Simulation summary

| crystal | case | theory | remark | electronic energy of the singlet relative to the triplet [eV] |
|---|---|---|---|---|
| gaseous CoCp(NCMe) | name: (acetonitrile)(cyclopentadienyl)cobalt | B2GP-PLYP-D3(BJ)//ωB97X-D3(BJ) | the singlet is spin-contaminated, so the true gap may differ much; a ground state's spin is unsure; spin-contaminated | -0.28 |